Calculated properties

Ir2P (Fm-3m), (100) surface by PET-MAD, on a structure that it relaxed and DFT didn't => adsorption energy of N by a learned potential, which relaxed the structure 0.35 eV, adsorption energy of O by a learned potential, which relaxed the structure 0.29 eV, adsorption energy of N less that of O by a learned potential, which relaxed the structure 0.06 eV